Computed values

## Rb₃Ag₂CeCl₉ [P3̄m1, #164]
r²SCAN+rVV10 shifted to the HSE06 gap results
refractive index at long wavelengths: 2.29
electronic permittivity: 5.27
refractive index at 589 nm: 1.29
birefringence at long wavelengths: 0.133
birefringence at 589 nm: 0.051
onset of direct absorption at 1 per μm: 1.33 eV

## ScCu₃Si₂ [Immm, #71]
DFT (r2SCAN) results
absorption of a small sphere in water (400 to 700 nm): 12 μm²/μm³
absorption of a small sphere in water (700 to 1350 nm): 5.5 μm²/μm³

## LaMg₇Zn₅ [Imm2, #44]
DFT (r2SCAN) results
permittivity at 633 nm (ε1): -24
permittivity at 633 nm (ε2): 27

## Ca3Al2Sb4 [Pnnm]
r²SCAN+rVV10 shifted to the HSE06 gap results
refractive index at 589 nm (along a): 3.83
refractive index at 589 nm (along b): 4.11
refractive index at 589 nm (along c): 4.05

## ordered BaZr₀.₇₅Ti₀.₂₅O₃ [I4mm, #107]
r²SCAN shifted to the HSE06 gap results
refractive index at long wavelengths: 2.09
electronic permittivity: 4.36
refractive index at 589 nm: 2.14
birefringence at long wavelengths: 0.004
birefringence at 589 nm: 0.005
Abbe number: 30

## Sc₃Pt₂Ga [P4/mmm, #123]
DFT (r2SCAN) results
elastic constant (C11): 170 GPa
elastic constant (C12): 118 GPa
elastic constant (C13): 91.1 GPa
elastic constant (C33): 156 GPa
elastic constant (C44): 61.7 GPa
elastic constant (C66): 65.2 GPa

## La2AlSi [Pmc21]
DFT (r2SCAN) results
nearest neighbours (Al–Si): 2.58 Å
nearest neighbours (La–Si): 3.23 Å
nearest neighbours (La–Al): 3.24 Å

## FrEuBr3 [Cmcm]
r²SCAN+rVV10 shifted to the HSE06 gap results
refractive index at 589 nm (along a): 1.80
refractive index at 589 nm (along b): 1.75
refractive index at 589 nm (along c): 1.78

## LaIrPdSn₂ [P4/nmm, #129]
DFT (r2SCAN) results
states at the Fermi level: 0.45 per eV per atom

## ordered Ba₀.₅Ca₀.₅MgSi [P3̄m1, #164]
DFT (r2SCAN) results
colour CIELAB (L*): 73
colour CIELAB (a*): 3
colour CIELAB (b*): -1
colour CIELAB (C*): 3

## AgCuO2 [Pmmm]
hybrid DFT (HSE06) results
calculated band gap: 0.0 eV

## Y6Rh2Au [Immm]
DFT (r2SCAN) results
volume: 25 Å³/atom

## La₂MgIr₄Sb₃ [P4̄m2, #115]
DFT (r2SCAN) results
mean interband ε2 from 800 to 2500 nm: 27

## Mn₃GeN [Cmcm, #63]
DFT (r2SCAN) results
field gradient Vzz (Ge): 10.8 ×10²¹ V/m²
field gradient's asymmetry (Ge): 0.77
quadrupole coupling size (Ge): 51.1 MHz
highest NQR line (Ge): 8.08 MHz
field gradient Vzz (N): -0.95 ×10²¹ V/m²
field gradient's asymmetry (N): 0.52

## Pt₉Si₂Sb [P4/mmm, #123]
DFT (r2SCAN) results
states at Fermi level with spin-orbit coupling: 0.41 per eV per atom

## ZrGaSi [Cmcm, #63]
DFT (r2SCAN) results
reflectance (450 nm): 55 %
reflectance (550 nm): 50 %
reflectance (633 nm): 46 %
reflectance (650 nm): 46 %